{"formula": "InSnF3", "sg": "Cm, #8", "xc": "r2SCAN+rVV10 shifted to the HSE06 gap", "long-wavelength refractive index": 2.08, "electronic dielectric constant": 4.34, "589 nm refractive index": 2.23, "long-wavelength birefringence": 0.138, "birefringence at a wavelength of 589 nm": 0.211, "E_onset (direct absorption, α = 1/μm) [eV]": 3.44}
{"formula": "Rb5OIBr2", "sg": "Immm", "xc": "r2SCAN+rVV10 shifted to the HSE06 gap", "long-wavelength refractive index": 1.64, "electronic dielectric constant": 2.69, "589 nm refractive index": 1.68, "long-wavelength birefringence": 0.016, "birefringence at a wavelength of 589 nm": 0.010, "E_onset (direct absorption, α = 1/μm) [eV]": 2.89}
{"formula": "C10H12MnN2O8S2", "sg": "P21/c, #14", "xc": "r2SCAN+rVV10 shifted to the HSE06 gap", "long-wavelength refractive index": 1.69, "electronic dielectric constant": 2.87, "589 nm refractive index": 1.72, "long-wavelength birefringence": 0.235, "birefringence at a wavelength of 589 nm": 0.257, "Abbe value": 36}
{"formula": "CoVO3", "sg": "P-1", "xc": "r2SCAN+U shifted to the HSE06 gap", "long-wavelength refractive index": 2.37, "electronic dielectric constant": 5.62, "589 nm refractive index": 2.50, "long-wavelength birefringence": 0.277, "birefringence at a wavelength of 589 nm": 0.330, "Abbe value": 11}